Task: estimate the r²SCAN result for an O atom (bonded to 1 In and 2 Ga; 3.11 Å from the defect) at interstitial H (charge -1; as H on metal; nearest metals Ga at 1.6 Å, Zn at 2.9 Å, Ga at 3.2 Å, In at 3.2 Å and Ga at 3.3 Å) in amorphous InGaZnO4 (remark: not checked against measurements; a learned potential made the glass; usually not the lowest form at this charge; without the cell's charged background, about 0.2 eV higher per unit of positive charge; with the core hole its sign may differ).
Answer: ΔEB(O 1s, initial state) with respect to the pristine-film O average -0.63 eV and initial-state contribution to the O 1s binding energy shift, referenced to the same atom with no defect present -0.06 eV